Computed values

Task: estimate the PBEsol result for MnTe (manganese telluride) in #194 (remark: not the ground state).
Answer: longitudinal speed of sound in a polycrystal 3.410 km/s, transverse speed of sound in a polycrystal 2.026 km/s and elastic Debye temperature 242.8 K
In the lab, MnTe (hexagonal, P63/mmc) shows a longitudinal speed of sound of 3.32 km/s (306 K, in 40 kOe magnetic field), a transverse speed of sound of 1.83 km/s (81 K, in 40 kOe magnetic field) and a Debye temperature of 160 K.

Q: What does PBEsol give for B1 yttrium nitride?
A: The longitudinal speed of sound in a polycrystal is 7.574 km/s, the transverse speed of sound in a polycrystal is 4.642 km/s and the elastic Debye temperature is 628.5 K.

Q: What does PET-OMat-S (machine-learned potential) give for SnNiRe in #216 (on the lattice of MnNiSn)?
A: The longitudinal speed of sound in a polycrystal is 4.259 km/s, the transverse speed of sound in a polycrystal is 1.911 km/s and the elastic Debye temperature is 249.5 K.

Q: What does PET-OMat-S (machine-learned potential) give for MoCu3Te4 in P-43m?
A: The longitudinal speed of sound in a polycrystal is 2.830 km/s, the transverse speed of sound in a polycrystal is 1.684 km/s and the elastic Debye temperature is 187.6 K.

Q: What does PBEsol give for Cr2Ir2Co2GaSi in P-4m2?
A: The longitudinal speed of sound in a polycrystal is 5.429 km/s, the transverse speed of sound in a polycrystal is 2.535 km/s and the elastic Debye temperature is 367.4 K.

Q: What does SevenNet-l3i5 (machine-learned potential) give for Rh4Hf4Sb3As in #215?
A: The longitudinal speed of sound in a polycrystal is 4.355 km/s, the transverse speed of sound in a polycrystal is 1.999 km/s and the elastic Debye temperature is 244.9 K.

Q: What does PET-MAD-S 1.6 (machine-learned potential) give for AgTlGeF6 in F-43m?
A: The longitudinal speed of sound in a polycrystal is 3.400 km/s, the transverse speed of sound in a polycrystal is 1.381 km/s and the elastic Debye temperature is 181.7 K.

Q: What does MACE-MPA-0 (machine-learned potential) give for TaFe4Cd in F-43m?
A: The longitudinal speed of sound in a polycrystal is 5.313 km/s, the transverse speed of sound in a polycrystal is 2.793 km/s and the elastic Debye temperature is 389.4 K.